At the GGA-PBE level, intermetallic Ta2NbAl9 in Fmmm shows a D(E) averaged from about 0.4 eV below to about 0.4 eV above EF of 0.180 states/eV per atom.
According to r2SCAN meta-GGA, the point defect Va_{As}^× in CuPt-ordered Ga2AsSb in R3m (28-atom simulation cell) has a D(E) averaged from about 0.4 eV below to about 0.4 eV above EF of 0.214 states/eV per atom.
According to optB88-vdW, a neutral Mo vacancy in TaMoSe4 in P-6m2 (24-atom cell) has a D(E) averaged from about 0.4 eV below to about 0.4 eV above EF of 0.706 states/eV per atom.
At the r2SCAN+rVV10 level, Co3Ir in Pm-3m shows a D(E) averaged from about 0.4 eV below to about 0.4 eV above EF of 0.923 states/eV per atom, a spin polarisation in the vicinity of the Fermi level of -48.73 % and a highest spin moment of any atom of 1.991 μB.